{"compound": "AuFr2Br", "space_group": "#166", "method": "r2SCAN+rVV10", "field gradient Vzz (Fr) [×10²¹ V/m²]": -0.48, "field gradient's asymmetry (Fr)": 0.00, "field gradient Vzz (Br) [×10²¹ V/m²]": 0.105, "field gradient's asymmetry (Br)": 0.00, "quadrupole coupling size (Br) [MHz]": 0.784, "highest NQR line (Br) [MHz]": 0.392}